Simulation summary

When monoclinic InScSr₃Sb₄ [Cc, no. 9] is calculated with r2SCAN meta-GGA, the average volume per atom is 35 Å³/atom.
We ran r2SCAN meta-GGA on cubic YLi [Pm3̄m, no. 221] and found that its density is 3.04 g/cm³, its energy above the lowest-energy combination of other phases is 153 meV/atom, its E_coh per atom is 2.70 eV per atom and its Fermi-level density of states is 1.11 per eV per atom.
We ran r2SCAN meta-GGA on Ti2RuO [Cmcm] and found that its formation energy is -1.8 eV per atom.
When orthorhombic Fe₂Sr₃B₄C₄AsP [Aea2, no. 41] is calculated with r2SCAN meta-GGA, the average volume per atom is 14 Å³/atom.